crystal  symmetry  system  theory  remark  result  expt.
Al₂GaP₃  Cmc2₁, no. 36  Cmc21-ordered, unlike-pair fraction 56%  PBE+D3(BJ)  doubtful: it includes the strain energy of another functional's geometry  energy relative to the Cm order 0.466 meV/atom  -
B₄Ni₅Tm₂  Fmmm, no. 69  -  DFT-PBE  -  lattice constant a 4.929 Å; lattice constant b 8.983 Å; lattice constant c 11.35 Å  -
ordered NbS₁.₅Se₀.₅  P3m1, no. 156  -1% equibiaxial strain in (0001)  PBE+D3(BJ)  -  density of states within about 0.2 eV of the Fermi level 0.868 states/eV per atom; energy relative to the unstrained cell 2.927 meV/atom; mean in-plane stress, positive in tension -2.316 GPa  -
α-MnTe  P6₃/mmc, no. 194  -  DFT-PBE  doubtful  density of states within about 0.2 eV of the Fermi level 0.125 states/eV per atom  -
ordered Sn₁.₅Si₀.₅C  P3m1, no. 156  -1.2% equibiaxial strain in (0001)  r2SCAN+rVV10  -  density of states within about 0.2 eV of the Fermi level 0.248 states/eV per atom; energy relative to the unstrained cell 4.344 meV/atom; mean in-plane stress, positive in tension -3.196 GPa  -
AlO₃Y  I4/mcm, no. 140  -  revPBE  -  calculated band gap 3.8 eV  -
Y2F3Cl3  P-6m2  -  DFT-PBEsol  -  density 4.264 g/cm³; lattice constant a 4.414 Å  -
BiSbSeTe2  Cm  -1.6% uniaxial strain along [100]  PBE+D3(BJ)  -  volume 31 Å³/atom  -
AgAu3O2  R-3m  -  AM05  -  elastic constant C13 71.23 GPa; elastic constant C33 103.2 GPa; elastic constant C44 2.22 GPa; Poisson's ratio (Hill average) 0.446; longitudinal speed of sound in a polycrystal 2.929 km/s; transverse speed of sound in a polycrystal 0.917 km/s  -
S₂Sn  I4̄2d, no. 122  -  SevenNet-0 (machine-learned potential)  -  volume 31 Å³/atom  -
GaSSeTl  P6̄m2, no. 187  -  PET-OMAD-S+D3(BJ) (machine-learned potential)  without LO-TO splitting  top optical phonon 292 cm-1  -
anatase O₂Ti  -  +1% equibiaxial strain in (001)  B3LYP  -  calculated smallest direct gap 4.193 eV  unstrained O2Ti (anatase, I41/amd): smallest direct gap 3.5 eV
AsBiK₄Zn  R3m, no. 160  +0.5% equibiaxial strain in (101̄0)  DFT-PBE  -  energy relative to the unstrained cell 0.188 meV/atom; mean in-plane stress, positive in tension 0.144 GPa  -
C₃Ge₂Si₅  I4̄m2, no. 119  +1.5% equibiaxial strain in (001)  DFT (r2SCAN)  -  density of states within about 0.2 eV of the Fermi level 0.130 states/eV per atom; energy relative to the unstrained cell 3.989 meV/atom; mean in-plane stress, positive in tension 2.763 GPa  -
HfS₄Sn  Imma, no. 74  -  DFT-PBE  -  density 4.868 g/cm³; mean distance to the nearest neighbour 2.570 Å; lattice constant a 7.339 Å; lattice constant b 7.436 Å; lattice constant c 10.64 Å; mean distance from the Hf site to its 6 nearest neighbours 2.573 Å  -
Ba2InAsO6  P4/mmm  -  DFT-PBEsol  -  density of states within about 0.2 eV of the Fermi level 0.044 states/eV per atom  -
Si2GeN4  P21/m  +2% uniaxial strain along [010], other dimensions held  DFT-PBEsol  -  mean electron mass 0.41 m_e  -
Au₂In  P6₃/mmc, no. 194  under 10 GPa  DFT-PBE  -  density of states within about 0.2 eV of the Fermi level 0.236 states/eV per atom  -
AlCuTi₂  P4/mmm, no. 123  biaxially strained by +1% in the (001) plane, cell otherwise fixed  EAM (force field)  -  energy relative to the unstrained cell 1.544 meV/atom; mean in-plane stress, positive in tension 1.342 GPa  -
Al₆AuCuHf₄  C2/m, no. 12  -0.5% equibiaxial strain in (001)  PET-OMat-S (machine-learned potential)  -  energy relative to the unstrained cell 0.718 meV/atom; mean in-plane stress, positive in tension -1.360 GPa  -
high-temperature BaGeO₃  -  -  rigid-ion Morse (force field)  -  volume 18 Å³/atom  -
Al₄CuRu  Cmmm, no. 65  -1.5% equibiaxial strain in (100)  LAK  -  density of states within about 0.2 eV of the Fermi level 0.286 states/eV per atom  -
Si₅Sn  I4̄m2, no. 119  -  DFT-PBE  without LO-TO splitting  top optical phonon 467 cm-1  -
C₄Co₄Tm  P4₂/n, no. 86  -  DFT-PBE  -  volume 10 Å³/atom  -